According to r2SCAN+rVV10, a Si atom (in SiH2; bonded to 2 H, and to 4 Cu of the surface) of reacted SiH4 (split into SiH2 (on Cu) and 2 × H (on Cu)) on uncovered (100) face of copper (adsorbate coverage of 0.99 per nm²) (remark: other products may be lower) has a shortest Si–H bond length of 1.48 angstrom, a maximum bond distance r_max(Si–H) of 1.61 angstrom, a minimum Si–Cu bond distance to the substrate of 2.38 angstrom, a longest Si–Cu bond length to the surface of 2.46 angstrom and a perpendicular height above the outermost heavy atom of the adsorbate-free substrate of 1.6 angstrom.

According to r2SCAN+rVV10, a Si atom (bonded to 4 H, and to N of the surface) of intact adsorbed SiH4 on clean (100) facet of the cubic polymorph of TaN (distorted structure) (adsorbate coverage of 0.65 per nm²) (remark: the thin slab distorts; the surface is metastable, as it has a lower form; at best metastable, as a reacted form is lower) has a shortest Si–H bond length of 1.50 angstrom, a maximum bond distance r_max(Si–H) of 1.70 angstrom, an adsorbate–surface Si–N bond length of 1.74 angstrom and a perpendicular height above the outermost heavy atom of the adsorbate-free substrate of 1.2 angstrom.

At the r2SCAN+rVV10 level, a Si atom (bonded to 3 H and N) of intact adsorbed SiH3(NiPr2) on bare Si(100), with buckled dimers (p(2×2)) (coverage 0.85 per nm²) (remark: at best metastable, as a reacted form is lower) shows a shortest Si–H bond length of 1.47 angstrom, a maximum bond distance r_max(Si–H) of 1.61 angstrom, a Si–N bond length of 1.69 angstrom and a perpendicular height above the outermost heavy atom of the adsorbate-free substrate of 2.4 angstrom.

At the r2SCAN+rVV10 level, a Si atom (bonded to 2 H and 2 I, and to O of the surface) of intact adsorbed SiH2I2 on bare (0001) surface of α-Al₂O₃ (adsorbate coverage of 0.73 per nm²) (remark: at best metastable, as a reacted form is lower) shows a shortest Si–H bond length of 1.54 angstrom, a maximum bond distance r_max(Si–H) of 1.64 angstrom, a shortest Si–I bond length of 2.48 angstrom, a maximum bond distance r_max(Si–I) of 2.62 angstrom, an adsorbate–surface Si–O bond length of 1.69 angstrom and a perpendicular height above the outermost heavy atom of the adsorbate-free substrate of 1.8 angstrom.